{"compound": "α-cristobalite SiO2(101) with a single-silanol density of 4.9 nm⁻²", "system": "band of the bend of OH bonded to Si (mixed with the Si-O stretch of OH bonded to Si; motion of the slab's own bonds; one mode per cell) at the reacting site before the step O-H* + Hf(NEtMe)4 → O-Hf(NEtMe)3* + HNEtMe, 1.6 nm² surface cell", "method": "r²SCAN+rVV10", "remark": "such values missed their lab check in r2SCAN+rVV10", "harmonic wavenumber [cm-1]": 983}